- Li2TeCl6 (P-31m), +4.5% uniaxial strain along [1-100]: PBEsol+D3(BJ) ΔE vs. the undeformed cell 4.373 meV atom⁻¹, uniaxial stress (tension positive) 1.728 GPa
- TlGaSSe (P63mc), +3.6% uniaxial strain along [11-20]: GAM calculated energy band gap 0.31 eV
- PdAuAl2 (#164), using the PdAuIn2 cell parameters: r²SCAN incompressibility 24 GPa
- Y3SiN (Cmcm), +1% biaxial strain in the (001) plane: r²SCAN volume per atom 21.3 Å³/atom
- La2SnI2 (#166): rVV10 (remark: doubtful: the gap is so narrow that the bands may be inverted) hole effective mass (harmonic mean over directions) 0.644 m_0
- VPd6In (#123): rVV10 softest optical mode frequency at q = 0 (negative if unstable) 87.99 1/cm
- Pb2Ge3C (#156): MACE-MPA-0 (machine-learned potential) incompressibility 40 GPa
- Na2AgAuTe2 (#187): PET-OMat-S (machine-learned potential) volume per atom 27.6 Å³/atom
- Mg2ScPd3 (P4/mmm): BLYP (remark: doubtful: it includes the strain energy of another functional's geometry) heat of formation -0.86 eV per atom
- Ag2HgSiSeTe3 (#8): MACE-MPA-0+D3(BJ) (machine-learned potential) softest optical mode frequency at q = 0 (negative if unstable) 17.95 1/cm
- MgZn2O3 (P3m1), +2.4% uniaxial strain along [11-20], other dimensions held: r2SCAN+D3(BJ) ΔE vs. the undeformed cell 4.393 meV atom⁻¹, uniaxial stress (tension positive) 4.934 GPa
- Hf2S2TeSe (#26): rev-vdW-DF2 volume per atom 25.3 Å³/atom